One impact of a neutral 50 eV Ar atom on p(2×2) buckled-dimer model of the bare Si0.5Ge0.5(100) surface (normal incidence, impact line 0.68 Å from a Ge atom 4.4 Å below the top and 1.25 Å from a Si atom 5.8 Å below the top, slab at 0 K) was studied in r2SCAN molecular dynamics (remark: one trajectory, not a mean), where its closest approach d_min of the incident particle to any Ge atom equals 1.36 Å, its closest approach d_min of the incident particle to any Si atom equals 2.02 Å, its energy of the most energetic Si recoil in the target equals 6.64 eV and its energy of the most energetic Ge recoil in the target equals 30.04 eV.